Calculated properties

1. gas-phase dissociation AlMe(NCO) → AlMe + NCO: ωB97M-V//ωB97X-D3(BJ) (remark: not checked against measurements) bond dissociation energy at 0 K 3.61 eV
2. F atom loss from gaseous XeF2 to form XeF: ωB97M-V//ωB97X-D3(BJ) (remark: not checked against measurements) bond dissociation energy at 0 K 2.22 eV
3. the gas-phase dissociation InF2Br → InFBr + F: PBE0-D3(BJ)//ωB97X-D3(BJ) (remark: not checked against measurements) bond dissociation energy at 0 K 4.24 eV
4. bond scission in a free Ag(CO) molecule yielding Ag and CO: B2GP-PLYP-D3(BJ)//ωB97X-D3(BJ) (remark: not checked against measurements) bond dissociation energy at 0 K 0.06 eV
5. gas-phase dissociation YMe2 → YMe + CH3: PBE0-D3(BJ)//ωB97X-D3(BJ) (remark: not checked against measurements) bond dissociation energy at 0 K 2.53 eV
6. O atom loss from gaseous MnO2 to form MnO: r2SCAN-D4//ωB97X-D3(BJ) (remark: not checked against measurements) bond dissociation energy at 0 K 4.68 eV
7. the gas-phase dissociation tBuBr → CH3CBrCH3 + CH3, parent molecule: tert-butyl bromide: r2SCAN-D4//ωB97X-D3(BJ) (remark: not checked against measurements) bond dissociation energy at 0 K 3.30 eV
8. gas-phase dissociation AlCl2(StBu) → AlCl2 + StBu: PBE0-D3(BJ)//ωB97X-D3(BJ) (remark: not checked against measurements) bond dissociation energy at 0 K 3.73 eV
9. F atom loss from gaseous TiFCl3 to form TiCl3: PBE0-D3(BJ)//ωB97X-D3(BJ) (remark: not checked against measurements) bond dissociation energy at 0 K 5.32 eV
10. gas-phase dissociation GeMe3(OPh) → GeMe3 + OPh: r2SCAN-D4//ωB97X-D3(BJ) (remark: not checked against measurements) bond dissociation energy at 0 K 3.14 eV
11. gas-phase dissociation SiMe2(OMe)2 → SiMe(OMe)2 + CH3: B2GP-PLYP-D3(BJ)//ωB97X-D3(BJ) (remark: not checked against measurements) bond dissociation energy at 0 K 3.98 eV
12. O atom loss from gaseous MoO2Cl(OH) to form MoOCl(OH): CCSD(T)//ωB97X-D3(BJ) (remark: not checked against measurements; some of this molecule's thresholds have a large triples correction) bond dissociation energy at 0 K 6.37 eV
13. bond scission in a free Ni(PF3) molecule yielding Ni and PF3: r2SCAN-D4//ωB97X-D3(BJ) (remark: not checked against measurements; the double hybrid and the other functionals disagree; an electronic state is unsure) bond dissociation energy at 0 K 1.64 eV
14. gas-phase dissociation BH(NMe2) → B(NMe2) + H: CCSD(T)//ωB97X-D3(BJ) (remark: not checked against measurements) bond dissociation energy at 0 K 2.91 eV
15. gas-phase dissociation WCl5(PMe3) → WCl4(PMe3) + Cl: PBE0-D3(BJ)//ωB97X-D3(BJ) (remark: not checked against measurements) bond dissociation energy at 0 K 2.70 eV
16. O atom loss from gaseous SeOCl2 to form SeCl2: B2GP-PLYP-D3(BJ)//ωB97X-D3(BJ) (remark: not checked against measurements) bond dissociation energy at 0 K 3.66 eV
17. gas-phase dissociation SiH3(CH2tBu) → SiH2(CH2tBu) + H: r2SCAN-D4//ωB97X-D3(BJ) (remark: not checked against measurements) bond dissociation energy at 0 K 3.71 eV
18. gas-phase dissociation InMe(OSiH3) → In(OSiH3) + CH3: CCSD(T)//ωB97X-D3(BJ) (remark: not checked against measurements) bond dissociation energy at 0 K 0.48 eV
19. I atom loss from gaseous SnI3 to form SnI2: CCSD(T)//ωB97X-D3(BJ) (remark: not checked against measurements) bond dissociation energy at 0 K 0.95 eV
20. Cl atom loss from gaseous C2H5Cl to form C2H5, parent molecule: chloroethane: B2GP-PLYP-D3(BJ)//ωB97X-D3(BJ) (remark: not checked against measurements) bond dissociation energy at 0 K 3.48 eV
21. F atom loss from gaseous RuF(CO)4 to form Ru(CO)4: PBE0-D3(BJ)//ωB97X-D3(BJ) (remark: not checked against measurements) bond dissociation energy at 0 K 3.39 eV
22. gas-phase dissociation SiMe2(OiPr) → SiMe(OiPr) + CH3: PBE0-D3(BJ)//ωB97X-D3(BJ) (remark: not checked against measurements) bond dissociation energy at 0 K 2.32 eV
23. F atom loss from gaseous TiHF to form TiH: B2GP-PLYP-D3(BJ)//ωB97X-D3(BJ) (remark: not checked against measurements) bond dissociation energy at 0 K 6.36 eV
24. the gas-phase dissociation PFCl → PF + Cl: CCSD(T)//ωB97X-D3(BJ) (remark: not checked against measurements) bond dissociation energy at 0 K 3.41 eV